DD-PBE0 on HSE06 geometries predicts that C substituting for Si neighboring Ge substituting for Si in α-quartz SiO2 [P3221, no. 154] (charge -1, spin 1/2, about C1 symmetry, nucleus: Ge with 4 O at 1.80 to 2.00 Å, part of the defect and with the most spin) (remark: this charge is never the stable one; the isotropic part lacks core polarization) has an isotropic ⁷³Ge hyperfine constant of -907 MHz and an anisotropic ⁷³Ge hyperfine coupling constant b (A∥ = a + 2b) of -13.5 MHz.
DD-PBE0 on HSE06 geometries predicts that a vacancy neighboring a vacancy in diamond-cubic Ge (at the measured lattice, charge -2, spin 1, about C2h symmetry, nucleus: Ge with 4 Ge at 2.45 to 2.46 Å, 6.71 Å from the atom with the most spin, mean of 2 alike) (remark: the ground state is unsure; probably depends on the cell's size; the isotropic part lacks core polarization) has an isotropic ⁷³Ge hyperfine constant of -5.21 MHz and an anisotropic ⁷³Ge hyperfine coupling constant b (A∥ = a + 2b) of -0.24 MHz.
HSE06 hybrid DFT predicts that interstitial H in α-quartz GeO2 [P3121] (charge 0, spin 1/2, about C1 symmetry, nucleus: Ge with 3 O at 1.78 to 1.82 Å, with the most spin) (remark: this charge is never the stable one; the isotropic part lacks core polarization) has an isotropic ⁷³Ge hyperfine constant of -817 MHz and an anisotropic ⁷³Ge hyperfine coupling constant b (A∥ = a + 2b) of -16.3 MHz.
DD-PBE0 on HSE06 geometries gives a Si-site vacancy in zinc-blende Si0.5Ge0.5 (an ordered alloy, charge -3, spin 1/2, about C2v symmetry, nucleus: Ge with 3 Si at 2.43 to 2.47 Å, with the most spin, mean of 2 alike) (remark: the isotropic part lacks core polarization) an isotropic ⁷³Ge hyperfine constant of -178 MHz and an anisotropic ⁷³Ge hyperfine coupling constant b (A∥ = a + 2b) of -6.78 MHz.
HSE06 hybrid DFT predicts that Ge substituting for Ga neighboring a Ga-site vacancy in wurtzite GaN [P63mc, no. 186] (charge -1, spin 1/2, about Cs symmetry, nucleus: Ge with 4 N at 1.79 to 1.91 Å, part of the defect, 5.12 Å from the atom with the most spin) (remark: the isotropic part lacks core polarization) has an isotropic ⁷³Ge hyperfine constant of 0.13 MHz and an anisotropic ⁷³Ge hyperfine coupling constant b (A∥ = a + 2b) of -0.03 MHz.
HSE06 hybrid DFT gives Ge substituting for Hf in ordered Hf0.5Zr0.5O2 [Pc, no. 7] (polar orthorhombic phase, Hf and Zr in alternate (001) planes, charge +1, spin 1/2, about C1 symmetry, nucleus: Ge with 6 O at 1.89 to 1.98 Å, part of the defect, 1.89 Å from the atom with the most spin) (remark: the isotropic part lacks core polarization) an isotropic ⁷³Ge hyperfine constant of 16.1 MHz and an anisotropic ⁷³Ge hyperfine coupling constant b (A∥ = a + 2b) of 0.41 MHz.
PBEsol on HSE06 geometries predicts that Ge on Al's site next to interstitial H in alpha-Al2O3 [R-3c] (charge +1, spin 1/2, about C1 symmetry, nucleus: Ge with 5 O at 1.82 to 2.14 Å, part of the defect and with the most spin) (remark: this charge is never the stable one; the isotropic part lacks core polarization) has an isotropic ⁷³Ge hyperfine constant of -1300 MHz and an anisotropic ⁷³Ge hyperfine coupling constant b (A∥ = a + 2b) of -5.83 MHz.
PBEsol on HSE06 geometries gives Ge on a lattice site neighboring interstitial Si in diamond cubic Si [Fd-3m, no. 227] (charge +1, spin 1/2, about Cs symmetry, nucleus: Ge with 4 Si at 2.39 to 2.43 Å, part of the defect, 3.09 Å from the atom with the most spin) (remark: this charge is never the stable one; the isotropic part lacks core polarization) an isotropic ⁷³Ge hyperfine constant of -7.20 MHz and an anisotropic ⁷³Ge hyperfine coupling constant b (A∥ = a + 2b) of -0.59 MHz.
DD-PBE0 on HSE06 geometries predicts that Ge substituting for In neighboring interstitial F in bixbyite In2O3 (charge +1, spin 1/2, on the In site with 6 O at a mean 2.18 Å, about C1 symmetry, nucleus: Ge with 6 O at 1.86 to 2.00 Å, part of the defect, 1.89 Å from the atom with the most spin) (remark: a lower, rearranged state exists; the isotropic part lacks core polarization) has an isotropic ⁷³Ge hyperfine constant of 14.8 MHz and an anisotropic ⁷³Ge hyperfine coupling constant b (A∥ = a + 2b) of 0.41 MHz.
r2SCAN on HSE06 geometries predicts that Ge substituting for N in wurtzite AlN [P63mc, no. 186] (charge +1, spin 1, about Cs symmetry, nucleus: Ge with 4 Al at 2.28 to 2.42 Å, part of the defect and with the most spin) (remark: the isotropic part lacks core polarization) has an isotropic ⁷³Ge hyperfine constant of 11.9 MHz and an anisotropic ⁷³Ge hyperfine coupling constant b (A∥ = a + 2b) of 16.5 MHz.